Simulation summary

At the rSCAN level, HgCd₃Sb₄As₂P₂ (Cm, #8) (remark: doubtful: it includes the strain energy of another functional's geometry) shows an energy relative to the composition-weighted average of Cd₃HgSb₄As₄ and Cd₃HgSb₄P₄ in their R3m forms of 3.944 meV atom⁻¹.